First-principles data

hybrid DFT (HSE06) gives the silver–hydrogen complex (Ag_{Zn}–H_{i}) in cubic ZnS a total magnetization for charge state q = +1 of 1 μ_B, a total magnetization for charge state q = 0 of 0 μ_B and a total magnetization for charge state q = -2 of 0 μ_B.